DFT results

Q: What does PBEsol+DMFT give for Nb4BaO6 (P4/mmm)?
A: The largest long-lived d-shell local moment in the paramagnetic state is 0.122 Bohr magnetons, the largest instantaneous d-electron local moment is 1.544 Bohr magnetons and the m*/m_band is 1.139.

Q: What does DFT-HSE06 give for HgGe3C2 (P3m1)?
A: The calculated energy gap is 0.00 eV.

Q: What does MACE-MPA-0 (machine-learned potential) give for Sn4PdNiFe2Ta4 (I-4)?
A: The elastic modulus C44 is 53.69 GPa, the ν (Hill average) is 0.355, the v_L (polycrystal) is 4.877 km s⁻¹, the polycrystalline shear wave velocity is 2.309 km s⁻¹ and the Θ_D (elastic) is 294.4 K.

Q: What does DFT-HSE06 give for Bi2Si2O7 (C2/m) (-0.5% biaxial strain parallel to (001))?
A: The electron effective mass is 0.71 m_e.

Q: What does MS-B86bl give for Mg2CuGaSe4 (I-4)?
A: The formation energy is -0.82 eV/atom.

Task: estimate the PET-MAD-S 1.6 (machine-learned potential) result for Ti3Zr5Ni8 (I4/mmm) (+2.25% [100]/[001] shear strain).
Answer: strain-induced change in total energy 0.344 meV atom⁻¹ and shear stress 0.329 GPa

Q: What does DFT-HSE06 give for GaLiCl4 (I-4) (remark: doubtful: two programs disagree under PBEsol)?
A: The unit-cell edge length a is 5.947 angstrom, the unit-cell parameter c is 9.949 angstrom, the average nearest-neighbor distance is 2.222 angstrom, the shortest Ga nearest-neighbour distance is 2.188 angstrom and the distance from gallium to the furthest atom in its first coordination sphere is 2.188 angstrom.

Q: What does DFT-PBEsol give for In3Pu (P4/mmm) (+0.8% biaxial strain parallel to (001)) (remark: not the ground state)?
A: The atomic volume is 24.2 Å³ per atom.